| Formula | Symmetry | Method | Remark | Formation energy from the elements [eV/atom] |
|---|---|---|---|---|
| Ni₂PdRuSi₂ | P4mm | r2SCAN | - | -0.6 |
| GaRuZr | P6̄2m | PET-OMat-S (machine-learned potential) | - | -0.6 |
| Hf₃Se₄Te₂ | P3m1 | LDA | - | -1.2 |
| Mg2Ge2As3P | C2 | PBEsol | - | -0.2 |
| GaAu₂Ba | R3̄m | MS-B86bl | - | -0.6 |
| LiCu2BiS4 | I-42m | TM | doubtful: it includes the strain energy of another functional's geometry | -0.4 |
| NbScO₄ | P2₁/c | SevenNet-0 (machine-learned potential) | - | -3.0 |
| TaSr₂RbO₅ | Immm | PBEsol | - | -2.8 |
| NaLuBi2O6 | R3 | HSE06 | - | -1.8 |
| ScBiOS2 | Ima2 | SevenNet-0 (machine-learned potential) | - | -1.5 |
| TiSn₂Te₆ | C2/m | optB86b-vdW | doubtful: it includes the strain energy of another functional's geometry | -0.3 |
| Ga₃RuMg₃Ge₂ | P6̄2m | PBEsol | - | -0.2 |
| LuSi | Cmcm | LAK | doubtful: it includes the strain energy of another functional's geometry | -0.8 |
| Cd₂BeTe₃ | Cmc2₁ | r²SCAN+D3(BJ)-ATM | - | -0.5 |
| In₂Co₃W | P4/mmm | r2SCAN | - | 0.3 |
| CuNi₂Co | R3̄m | rev-vdW-DF2 | doubtful: it includes the strain energy of another functional's geometry | 0.0 |
| ordered Sn₀.₂Ge₀.₁Si₀.₇ | R3m | MACE-MPA-0 (machine-learned potential) | - | 0.1 |
| V₅S₄ | I4/m | LDA | doubtful: it includes the strain energy of another functional's geometry | -1.2 |
| GaAgV₂ | P4/mmm | WC | doubtful: it includes the strain energy of another functional's geometry | 0.1 |
| AuKTe | F4̄3m | PBEsol | - | -0.3 |
| Sn₂Cu₅Ag | Amm2 | HSE06 | doubtful: it includes the strain energy of another functional's geometry | 0.0 |
| NiTiNb₂ | P4mm | r2SCAN | - | -0.1 |
| AlCuMn | P4/nmm | MACE-MPA-0 (machine-learned potential) | - | -0.3 |
| Al₃CoRh₂Ti₃ | P6̄2m | r2SCAN | - | -0.7 |